Calculated properties

HoOF in R-3m
functional: SevenNet-0 (machine-learned potential)
elastic stiffness constant C44: 68.03 GPa
Hill-averaged Poisson ratio: 0.298
longitudinal sound velocity vl (polycrystalline): 5.015 km s⁻¹
polycrystalline shear wave velocity: 2.690 km s⁻¹
Debye temperature derived from elastic moduli: 378.5 K

Y2SeO6 in I-42m
functional: MACE-MPA-0 (machine-learned potential)
elastic stiffness constant C44: 3.27 GPa
Hill-averaged Poisson ratio: 0.428

AlNi7 in I4/mmm
functional: EAM (force field)
elastic stiffness constant C44: 91.62 GPa
Hill-averaged Poisson ratio: 0.309
longitudinal sound velocity vl (polycrystalline): 5.431 km s⁻¹
polycrystalline shear wave velocity: 2.853 km s⁻¹
Debye temperature derived from elastic moduli: 421.5 K

Ga2Ni4YLa in P-6m2
functional: PET-OMat-S (machine-learned potential)
elastic stiffness constant C44: 24.04 GPa
Hill-averaged Poisson ratio: 0.317
longitudinal sound velocity vl (polycrystalline): 4.340 km s⁻¹
polycrystalline shear wave velocity: 2.246 km s⁻¹
Debye temperature derived from elastic moduli: 289.0 K

PtLa2Ba in R-3m
functional: PET-OMat-S (machine-learned potential)
elastic stiffness constant C44: 5.58 GPa
Hill-averaged Poisson ratio: 0.332
longitudinal sound velocity vl (polycrystalline): 2.000 km s⁻¹
polycrystalline shear wave velocity: 1.004 km s⁻¹
Debye temperature derived from elastic moduli: 96.42 K

MnPt4Ru5 in P4/mmm
functional: MACE-MPA-0 (machine-learned potential)
remark: not the ground state
elastic stiffness constant C44: 184.6 GPa
Hill-averaged Poisson ratio: 0.281
longitudinal sound velocity vl (polycrystalline): 5.470 km s⁻¹
polycrystalline shear wave velocity: 3.018 km s⁻¹
Debye temperature derived from elastic moduli: 412.7 K

ZnSnS2 in P3m1
functional: PET-MAD-S 1.6+D3(BJ) (machine-learned potential)
elastic stiffness constant C44: 13.13 GPa
Hill-averaged Poisson ratio: 0.255

SnTi5Si2 in I4/mcm
functional: SevenNet-0 (machine-learned potential)
elastic stiffness constant C44: 44.28 GPa
Hill-averaged Poisson ratio: 0.321
longitudinal sound velocity vl (polycrystalline): 5.826 km s⁻¹
polycrystalline shear wave velocity: 2.993 km s⁻¹
Debye temperature derived from elastic moduli: 389.3 K

La4SnSe3 in I4/mmm
functional: PET-OMat-S (machine-learned potential)
elastic stiffness constant C44: 15.94 GPa
Hill-averaged Poisson ratio: 0.289
longitudinal sound velocity vl (polycrystalline): 4.002 km s⁻¹
polycrystalline shear wave velocity: 2.181 km s⁻¹
Debye temperature derived from elastic moduli: 232.2 K

Ru2BaGeP in I4mm
functional: PET-OMAD-S (machine-learned potential)
elastic stiffness constant C44: 51.91 GPa
Hill-averaged Poisson ratio: 0.227
longitudinal sound velocity vl (polycrystalline): 4.362 km s⁻¹
polycrystalline shear wave velocity: 2.591 km s⁻¹
Debye temperature derived from elastic moduli: 315.8 K

Al2Co3Fe in P4/mmm
functional: MACE-MPA-0 (machine-learned potential)
elastic stiffness constant C44: 137.1 GPa
Hill-averaged Poisson ratio: 0.250
longitudinal sound velocity vl (polycrystalline): 7.035 km s⁻¹
polycrystalline shear wave velocity: 4.061 km s⁻¹
Debye temperature derived from elastic moduli: 591.8 K

SrPdPb3 in I4mm, on the lattice of SrPdSn3
functional: PET-OMat-S (machine-learned potential)
elastic stiffness constant C44: 2.66 GPa
Hill-averaged Poisson ratio: 0.460
longitudinal sound velocity vl (polycrystalline): 2.870 km s⁻¹
polycrystalline shear wave velocity: 0.778 km s⁻¹
Debye temperature derived from elastic moduli: 88.03 K

In3LuSr2O8 in R-3m
functional: MACE-MPA-0 (machine-learned potential)
elastic stiffness constant C44: 27.54 GPa
Hill-averaged Poisson ratio: 0.369
longitudinal sound velocity vl (polycrystalline): 5.049 km s⁻¹
polycrystalline shear wave velocity: 2.303 km s⁻¹
Debye temperature derived from elastic moduli: 308.0 K

DySnO in P4/nmm
functional: MACE-MPA-0 (machine-learned potential)
remark: not the ground state
elastic stiffness constant C44: 11.38 GPa
Hill-averaged Poisson ratio: 0.325
longitudinal sound velocity vl (polycrystalline): 3.518 km s⁻¹
polycrystalline shear wave velocity: 1.790 km s⁻¹
Debye temperature derived from elastic moduli: 216.7 K

NbIrCoCu in F-43m
functional: r²SCAN
elastic stiffness constant C44: 122.3 GPa
Hill-averaged Poisson ratio: 0.403

InBa2O3Br in P4/nmm
functional: MACE-MPA-0 (machine-learned potential)
elastic stiffness constant C44: 25.37 GPa
Hill-averaged Poisson ratio: 0.246
longitudinal sound velocity vl (polycrystalline): 3.635 km s⁻¹
polycrystalline shear wave velocity: 2.110 km s⁻¹
Debye temperature derived from elastic moduli: 251.6 K

HgSbP in R3m
functional: GGA-PBEsol
elastic stiffness constant C44: 4.34 GPa
Hill-averaged Poisson ratio: 0.361
longitudinal sound velocity vl (polycrystalline): 2.187 km s⁻¹
polycrystalline shear wave velocity: 1.021 km s⁻¹
Debye temperature derived from elastic moduli: 117.6 K

AlRu5Nb4 in P4/mmm
functional: PET-OMat-S (machine-learned potential)
elastic stiffness constant C44: 70.29 GPa
Hill-averaged Poisson ratio: 0.375
longitudinal sound velocity vl (polycrystalline): 5.571 km s⁻¹
polycrystalline shear wave velocity: 2.495 km s⁻¹
Debye temperature derived from elastic moduli: 335.3 K

Zr7HfC4As in R3m
functional: MACE-MPA-0 (machine-learned potential)
elastic stiffness constant C44: 41.39 GPa
Hill-averaged Poisson ratio: 0.281
longitudinal sound velocity vl (polycrystalline): 5.228 km s⁻¹
polycrystalline shear wave velocity: 2.886 km s⁻¹
Debye temperature derived from elastic moduli: 365.8 K

BiLi3S4 in I4/mmm
functional: PET-MAD-S 1.6 (machine-learned potential)
elastic stiffness constant C44: 16.43 GPa
Hill-averaged Poisson ratio: 0.296
longitudinal sound velocity vl (polycrystalline): 4.348 km s⁻¹
polycrystalline shear wave velocity: 2.342 km s⁻¹
Debye temperature derived from elastic moduli: 292.2 K

Cr2Ca3O7 in I4/mmm
functional: CHGNet 0.3.0 (machine-learned potential)
remark: not the ground state
elastic stiffness constant C44: 53.19 GPa
Hill-averaged Poisson ratio: 0.354
longitudinal sound velocity vl (polycrystalline): 6.651 km s⁻¹
polycrystalline shear wave velocity: 3.164 km s⁻¹
Debye temperature derived from elastic moduli: 466.1 K

ZrRu8 in I4/mmm
functional: PET-OMat-S (machine-learned potential)
elastic stiffness constant C44: 134.0 GPa
Hill-averaged Poisson ratio: 0.313
longitudinal sound velocity vl (polycrystalline): 5.787 km s⁻¹
polycrystalline shear wave velocity: 3.021 km s⁻¹
Debye temperature derived from elastic moduli: 410.9 K

GaRuF6 in R-3
functional: SevenNet-l3i5 (machine-learned potential)
elastic stiffness constant C44: 51.29 GPa
Hill-averaged Poisson ratio: 0.177
longitudinal sound velocity vl (polycrystalline): 4.115 km s⁻¹
polycrystalline shear wave velocity: 2.576 km s⁻¹
Debye temperature derived from elastic moduli: 361.3 K

Pd4W in I4/m
functional: EAM (force field)
elastic stiffness constant C44: 58.98 GPa
Hill-averaged Poisson ratio: 0.397
longitudinal sound velocity vl (polycrystalline): 3.981 km s⁻¹
polycrystalline shear wave velocity: 1.647 km s⁻¹
Debye temperature derived from elastic moduli: 222.3 K